MeOH adsorbed on amorphous SiO2 with 2.1 OSiMe3 and 2.1 OH per nm², coverage 0.69 per nm², intact / rev-vdW-DF2//r2SCAN+rVV10 (remark: not checked against measurements; distant slab atoms move, so it may depend on the cell's size; one small patch, and a learned potential made the glass; the surface is metastable, as it has a lower form) / adsorption energy (negative if bound) -0.67 eV
N$_{2}$ adsorbed on Si(100)-(2×1) with one NH$_{2}$ and one H per dimer, all NH$_{2}$ on the same side of the row, coverage 0.85 per nm², intact / RPBE-D3//r2SCAN+rVV10 (remark: not checked against measurements) / adsorption energy (negative if bound) -0.11 eV